PSc<sub>4</sub>Se<sub>3</sub> (Cmmm, No. 65) was studied in r2SCAN, where its wavelength of the dip in reflectivity equals 530 nm and its R at the reflectance dip equals 18 %. AgSnTe<sub>3</sub> (C2/m, No. 12) was studied in r2SCAN+rVV10, where its wavelength of the dip in reflectivity equals 420 nm and its R at the reflectance dip equals 38 %. Within r2SCAN, ScNi5Al2 (I4/mmm) is found to have a wavelength of the dip in reflectivity of 720 nm and a R at the reflectance dip of 54 %. Within r2SCAN, RhRuY<sub>2</sub>Zn (Imm2, No. 44) is found to have a wavelength of the dip in reflectivity of 520 nm and a R at the reflectance dip of 45 %.